Computed values

* clean m-ZrO2(-111), surface Zr atom (bonded to 6 O, and to Cl of the adsorbate; 1.4 Å below the adsorbate-free surface's top heavy atom; one of 2 alike) beside reacted AlCl3 (split into AlCl2 (on O and Zr) and Cl (on Zr)), adsorbed at a surface density of 0.75 × 10¹⁴ per cm²: r²SCAN+rVV10 (remark: other products may be lower) d_min(Zr–O) 2.09 angstrom, d_max(Zr–O) 2.20 angstrom, length of the Zr-Cl bond to the adsorbed species 2.72 angstrom